Computed values

DFT (r2SCAN) gives Rh substituting for Ge in diamond-cubic Ge in Fd-3m (1 in 32) a unit cell dimension a of 5.667 angstrom, an average bond length at the dopant site (4 nearest neighbors) of 2.377 angstrom and a relative change in volume per atom of -0.406 %.
TM gives Hf3Au5 in P4/mmm, tetragonal a N(E) within ~0.2 eV of EF of 0.558 states/eV per atom.
HSE06+D3(BJ) gives Nb3PtS8 in P-3m1, trigonal a N(E) within ~0.4 eV of EF of 0.386 states/eV per atom, a Hill-averaged shear modulus GH of 32.43 GPa, a VRH Young's modulus of 80.81 GPa, a C11 of 141.6 GPa, a C12 of 38.29 GPa and a C13 of 26.84 GPa.
DFT (PBEsol) predicts that a neutral Mg-on-Ag antisite in Mg3Y3Ag2Zn in P31m (27-atom cell, from the pure elements) has an energy of formation of 1.00 eV.
DFT (r2SCAN) predicts that La3AuGa3Ge2(10-10) in P-62m, hexagonal (12.6 Å film) has a N(E) within ~0.2 eV of EF of 0.381 states/eV per atom.
DFT (PBEsol) predicts that Au5Sn2Sb2(010) in C2/m, monoclinic (8.9 Å film) has a N(E) within ~0.2 eV of EF of 0.447 states/eV per atom.
DFT (PBEsol) gives BaLaZrTiN5 in I4/mmm, tetragonal an E_f of -1.25 eV atom⁻¹.
SevenNet-0 (machine-learned potential) predicts that neutral antisite Al on the Ga sublattice (Al_Ga) (site 1 of 2) in InGa3Al2P6 in C222, orthorhombic (24-atom cell, from the pure elements) has an energy of formation of -0.49 eV.
DFT (r2SCAN) gives Ta5VRhNi in Pmm2 a shear sound speed (polycrystalline) of 2.703 km/s and a Debye temperature from elastic constants of 356.2 K.
DFT (PBEsol) predicts that MgAg2SiSSe3(010) in Cm, monoclinic (16.2 Å film) has a calculated direct band gap of 1.342 eV.
DFT (PBEsol) predicts that MgPtIn(110) in F-43m, cubic (8.9 Å film) has a calculated bandgap energy of 0.00 eV.
rVV10 predicts that Nb3TeI7 in P3m1, trigonal has a mean atomic volume of 32.8 Å3/atom.